DFT results

* PbSnSTe [P4/mmm], at 2 GPa: r²SCAN volume change -3.759 %
* stannic oxide (SnO2) [P3221], P = 4 GPa: PBE volume change -18.80 %
* NbBiBa2O6 [P4/mmm], P = 5 GPa: r²SCAN volume change -3.522 %
* Rh2Th [P63/mmc], P = 6 GPa: r²SCAN volume change -3.503 %
* TiFeLa2O6 [P4/mmm], P = 3 GPa: PBE volume change -1.779 %
* NiZr2 [I4/mcm], P = 4.5 GPa: PBEsol volume change -3.227 %
* TiWC [P3m1], at 10 GPa: PBEsol volume change -3.538 %
* CoPSe3 [R-3], P = 4 GPa: r2SCAN+rVV10 volume change -8.457 %
* Al4Te2SeS [P3m1], at 2 GPa: PBE+D3(BJ) volume change -5.613 %
* MoSbBr [P-6m2], P = 3 GPa: PBE+D3(BJ) volume change -5.027 %
* SnHfSe4 [P-3m1], P = 6 GPa: PBE+D3(BJ) volume change -11.51 %
* Cs2AuSbCl6 [P4/mmm], at 2 GPa: PBEsol volume change -6.440 %
* GaBN2 [P-62m], P = 0.5 GPa: r2SCAN+rVV10 volume change -1.105 %
* ordered PbHf0.5Ti0.5O3 [P4/mmm], P = 2.5 GPa: PBE volume change -1.456 %
* CrFe4B2Si [I4/mcm], at 2.5 GPa: PBEsol volume change -1.088 %
* stishovite (silicon dioxide) [P42/mnm], P = 12 GPa: PBE volume change -4.016 %
* ordered W0.75Mo0.25Se2 [P-6m2], P = 8 GPa: PBE+D3(BJ) volume change -9.711 %
* WSbI [P-6m2], P = 4.5 GPa: rev-vdW-DF2 volume change -6.715 %
* AlIn6P3Sb4 [R3m], P = 0.5 GPa: PBEsol volume change -0.927 %
* yttrium orthoniobate (YNbO4) [P-4m2], P = 16 GPa: PBE volume change -7.966 %
* W2Ta3C5 [R-3m], P = 2 GPa: r²SCAN volume change -0.556 %
* Ni2HfSi2 [I4/mmm], P = 9 GPa: PBE volume change -4.547 %
* TaVCrC [P-3m1], at 6 GPa: LDA volume change -2.222 %
* Sr2CaTi3O9 [P4/mmm], at 3 GPa: PBEsol volume change -1.542 %